Q: What does DFT (PBEsol) give for ordered SrTe$_{0.25}$Se$_{0.75}$ (R$\bar{3}$m)?
A: The lowest optical phonon frequency at Γ (imaginary shown as negative) is 57.20 cm^-1, the one-third of the trace of the high-frequency dielectric tensor is 5.659, the directionally averaged long-wavelength refractive index is 2.379 and the birefringence n$_{∥}$ − n$_{⊥}$ relative to the optic axis is -0.011.

Q: What does BEEF-vdW give for BaIrCoB$_{2}$ (I$\bar{4}$m2)?
A: The DOS near E$_{F}$ (about ±0.4 eV) is 0.382 states/eV per atom.

Task: estimate the r2SCAN-L result for Sr$_{2}$Mn$_{2}$OSe$_{2}$F$_{2}$ (I4/mmm) (P = 12 GPa).
Answer: net magnetization 1.08 Bohr magnetons per atom

Task: estimate the DFT (r2SCAN) result for Ca$_{2}$HgF$_{6}$ (Immm).
Answer: length of lattice vector a 3.866 Å, unit-cell parameter b 5.486 Å, c lattice constant 11.65 Å, ρ$_{calc}$ 5.308 g cm⁻³, average nearest-neighbour interatomic distance 2.362 Å and mean Ca–neighbor distance (8 nearest neighbors) 2.360 Å